Simulation summary

| Compound | Symmetry | System | Theory | Remark | Result |
|---|---|---|---|---|---|
| scandium(III) sulfide | C2/c | (010) surface plane, 10.8-Å-thick slab | r²SCAN+D3(BJ) | - | ionization potential 6.11 eV |
| Pt3BaAs | Cmcm | (100) surface plane, 12.7-Å-thick slab | r²SCAN | - | work function φ 3.63 eV |
| GaS | Pnnm | (100) surface, 10.4 Å film | HISS | - | electron affinity (EA) 3.70 eV |
| Mo8Ta | I4/mmm | - | v2-sregTM | - | average DOS within approximately ±0.4 eV of the Fermi level 0.579 states/eV per atom |
| TaHf5C4N2 | P-3m1 | Zr incorporated on the Hf sublattice (site 3 of 3), 1 of 15 replaced | HISS | - | average DOS within approximately ±0.4 eV of the Fermi level 0.144 states/eV per atom |
| B2NP | R3m | neutral B vacancy (site 1 of 4), vs. pure elements, 32 atoms/cell | PBEsol | - | formation energy 2.59 eV |
| Ti4C3N | Pm-3m | S substituting for N, 1 in 4 | r²SCAN | doubtful | substitution energy E_sub 2.25 eV |
| AgAuS | P21/m | P substituting for S, 1 in 12 | rVV10 | - | substitution energy E_sub 0.97 eV |